Within optB86b-vdW on r²SCAN geometries, a nickel dopant on a carbon site in tantalum hemicarbide (space group P-3m1) (remark: not checked against measurements) is found to have a dissolution energy of Ni with bulk Ni and diamond as reference states of 5.21 eV.

Within PBEsol on rescaled r²SCAN geometries, a freestanding 0.68-nm-thick (110)-oriented thin film of tungsten disilicide (space group I4/mmm) (slab of 3 atomic layers, ordered Cl adlayer (5.6 atoms/nm²) on the top surface, 300 K, transport along [1-1-1]) (remark: not checked against measurements) is found to have a ballistic conductance divided by width (Gb/W) of 5.78 G₀/nm, an area-normalized ballistic conductance of 0.658 ×10¹⁵ S/m², a ballistic conductance per unit area relative to bulk of 3.92, a conductivity normalised by its bulk value at the same constant τ of 1.66, a majority-spin fraction of the ballistic conductance of 48 % and a ballistic conductance ratio G/G_clean (same crystallographic direction) of 0.783.

wz-GaN with a cation-site Gd concentration of 50% (unstressed, disorder represented by a single Ga24Gd24N48 quasirandom cell) was studied in DFT (LDA) (remark: the same calculation in r2SCAN+rVV10 missed its lab check), where its optical dielectric constant normal to the c-axis equals 6.97 and its ε∞ (E ∥ c) equals 7.08.

Within ωB97M(2)//PBE0-D3(BJ), the gas-phase reaction RuCl2 → RuCl + Cl (remark: not checked against measurements; spin-orbit coupling is treated only roughly) is found to have a bond dissociation enthalpy at 298 K of 397.9 kJ/mol.

Within scalar-relativistic Hartree-Fock, a pair of neutral Rb and Sn atoms in vacuum (state: lowest found, energy reference: free atoms) (remark: not checked against measurements) is found to have an interaction energy at a separation of 2.2 Å of 4.556 eV, an interaction energy at a separation of 2.4 Å of 2.235 eV, an interaction energy at a separation of 2.6 Å of 0.741 eV and an interaction energy at a separation of 2.8 Å of -0.161 eV.

IrO(MeCp) adsorbed on Ir(111) was studied in rev-vdW-DF2, where its shortest Ir-Ir bond length at the adsorbate/surface interface equals 2.47 Å, its nearest-neighbour C_ads–Ir_surf distance equals 2.13 Å, its d_max(C-C) within the adsorbate equals 1.52 Å, its Ir-C bond length of the adsorbed species equals 2.08 Å and its Ir-O bond length of the adsorbed species equals 1.73 Å.

The Ru-F pair (Ru on Al's site and F off-centre on a vacant Al site) in Al (space group Fm-3m) (108-site supercell, 4.35 Å apart, on lattice sites 2.82 Å apart, sharing no host neighbours, F beside 3 Al) was studied in DFT (r2SCAN), where its change in total relaxation volume on association of the two defects equals 1.6 Å3, its greatest distance moved by a host atom equals 0.19 Å, its partial charge on ruthenium from Bader analysis equals -3.41 e, its nearest Ru–Al separation equals 2.64 Å, its off-centre shift of ruthenium relative to its lattice site equals 0.14 Å and its partial charge on fluorine from Bader analysis equals -1.05 e.

A surface C atom (bonded to 6 Ti; 2.2 Å below the surface's top heavy atom; one of 13 alike) of clean TiC(100) surface was studied in PBEsol ΔSCF on r²SCAN+rVV10 geometries (remark: its lab check passed, but had no case like this), where its C 1s core-level binding energy (CLBE, Fermi-level reference, aligned to one measured peak) equals 282.06 eV and its C 1s binding energy shift relative to the substrate peak equals -0.02 eV.

An iron dopant on a zirconium site in m-zirconia (charge +2, spin 3, about C1 symmetry, nucleus: O with 1 Fe at 2.06 Å and 3 Zr at 2.12 to 2.24 Å, 2.06 Å from the atom with the most spin) was studied in hybrid DFT (HSE06), where its smallest-magnitude principal value of the ¹⁷O hyperfine tensor equals -8.55 MHz, its oxygen-17 hyperfine interaction tensor eigenvalue with the middle absolute value equals -8.61 MHz, its principal component of A(¹⁷O) with the largest absolute value equals -17.1 MHz and its A_iso^core(¹⁷O) equals 2.60 MHz.

Within transition-state theory on optB88-vdW//r²SCAN+rVV10, the reaction Ru(PhEt)(Et-chd) → Ru(PhEt)* + Et-chd* (Ru(PhEt)(Et-chd) = (1-ethyl-1,4-cyclohexadiene)(ethylbenzene)ruthenium) at a full inhibitor layer of butanal (bound by butanal → C4H7O* + ½ H2; 3.8 per nm²) on clean Ru(0001) (1.57 nm² supercell, gas pressure 10 Pa) (remark: not checked against measurements; a surface atom is drawn up, over an unknown barrier; from a constrained structure, not a true saddle; its electronic state is in doubt; the final products' energy is unknown; the inhibitors move aside, over an unknown barrier; with estimated vibrations) is found to have a log10 of the net turnover frequency in s⁻¹ at 150 °C, neglecting competing reactions of -51.6, a log10 of the net turnover frequency in s⁻¹ at 250 °C, neglecting competing reactions of -41.8 and a log10 of the net turnover frequency in s⁻¹ at 350 °C, neglecting competing reactions of -35.1.

Within r²SCAN with semicore states, an In atom (bonded to 5 O at 2.05 to 2.26 Å) in amorphous In-Ga-Zn-O (In:Ga:Zn = 10:1:1) (pristine, quenched model 2) (remark: such values missed their lab check, which had only other elements; a learned potential made the glass) is found to have a ¹¹⁵In NQCC (C_Q) of -248 MHz.

Ag (space group Fm-3m) (in shear on (001) along [100], other stresses relaxed) was studied in RPBE, where its Cauchy shear stress τ under 1.4% shear deformation equals 0.47 GPa, its Cauchy shear stress τ under 3.5% shear deformation equals 1.16 GPa, its Cauchy shear stress τ under 7% shear deformation equals 2.08 GPa, its Cauchy shear stress τ under 8.8% shear deformation equals 2.34 GPa, its Cauchy shear stress τ under 10.5% shear deformation equals 2.47 GPa and its Cauchy shear stress τ under 12.2% shear deformation equals 2.41 GPa.

gaseous PtBr(CO) (name: bromo(carbonyl)platinum) was studied in ωB97X-D3(BJ), where its R_Pt–Br equals 2.380 Å, its R_Pt–C equals 1.879 Å and its bromine–platinum–carbon angle equals 180 deg.

cyclo[CH(CH3)CH2CH2CH2CH2] adsorbed on Sc/Si-terminated ScSi(010) (axes c < a < b) was studied in detailed balance with unit sticking on rev-vdW-DF2 (remark: this method missed its lab check on binding energies), where its log10 k_des (s⁻¹) at 200 °C equals 10.8, its log10 k_des (s⁻¹) at 300 °C equals 11.8 and its log10 k_des (s⁻¹) at 400 °C equals 12.6.

Within r²SCAN+rVV10, the reaction H(g) + Cl* → HCl(g) (abstraction by a radical) at a surface Si atom on Cl-covered Si(110) (1.25 nm² cell) (remark: this method missed its lab check on barriers; includes the strain of a crowded layer) is found to have an Ea from the adsorbed state of 0.16 eV, an ETS − E(separated reactants) of 0.09 eV, a ΔE‡_rev (adsorbed products) of 1.25 eV and a max(Ej − Ei) over all states i and later states j of the reaction path, including the desorbed state of 0.23 eV.

Within r²SCAN+rVV10, a C atom (bonded to H, O and 2 C) of intact adsorbed AlMe2(OiPr) on amorphous SiO2 surface at a coverage of 4.1 Si-CH3 groups per nm² (areal coverage of 0.69 per square nanometer) (remark: one small patch, and a learned potential made the glass) is found to have a r(C-H) of 1.09 Å, a r(C-O) of 1.47 Å, a smallest bonded C–C distance of 1.50 Å, a maximum bond distance r_max(C–C) of 1.51 Å and a vertical position with respect to the top non-H surface atom prior to adsorption of -2.0 Å.